DFT results

Compound  Symmetry  Theory  Result
Cu2CdSiSeSTe2  P1  DFT-r2SCAN  electron effective mass m* 0.13 m₀
tetragonal Al2CuTi  No. 123  DFT-r2SCAN  Debye temperature ΘD from the average sound velocity 567.4 K